Calculated properties

monoclinic MgSnO2 (space group Pm), neutral vacancy on the magnesium sublattice (site 1 of 3), 24-atom supercell, elemental reference states by PBE+D3(BJ) => formation energy E_f 4.71 eV
trigonal SnGeSi (space group P-3m1) by DFT-PBEsol => a-axis lattice constant 4.150 Å, lattice parameter c 10.23 Å